Within r²SCAN, rhombohedral SrPd (R$\bar{3}$m) is found to have a volume of 34.1 Å³ per atom. half-Heusler NbIrGe was studied in MACE-MPA-0 (machine-learned potential), where its longitudinal speed of sound in a polycrystal equals 4.937 km/s, its transverse speed of sound in a polycrystal equals 2.326 km/s and its elastic Debye temperature equals 293.9 K. Within r²SCAN, cubic CrAu$_3$ (Pm$\bar{3}$m) is found to have a density of 15.61 g/cm³, a mean distance to the nearest neighbour of 2.892 Å, a lattice constant a of 4.089 Å and a mean distance from the Au site to its 12 nearest neighbours of 2.892 Å. Within GGA-PBEsol, tetragonal AgCu$_5$ (P4/mmm) (external pressure of 20 GPa) is found to have a density of states within about 0.2 eV of the Fermi level of 0.279 states/eV per atom. VSn (P213) was studied in r²SCAN, where its formation energy equals 0.12 eV per atom. Within B3PW91, tetragonal Zn$_2$GeTe$_4$ (I$\bar{4}$2m) (uniaxial ε_[100] = +1.5%, ε$_⊥$ = 0) is found to have a calculated smallest direct gap of 2.121 eV. rhombohedral SrLaNS (R3m) was studied in MGGAC, where its calculated smallest direct gap equals 2.205 eV. Within r²SCAN, trigonal InGaPBi (P3m1) is found to have a lowest optical phonon at the zone centre (negative if imaginary) of 37.99 cm⁻¹.